Ca2PtGe2 (C2/m, No. 12), Ge_Pt^× defect, 30-atom cell, from the pure elements by r²SCAN → formation energy E_f 1.67 eV
Ti3Pt2Ga (P4/mmm, No. 123), Ge_Ga defect, 1 in 4 by PBEsol → energy of substitution -0.14 eV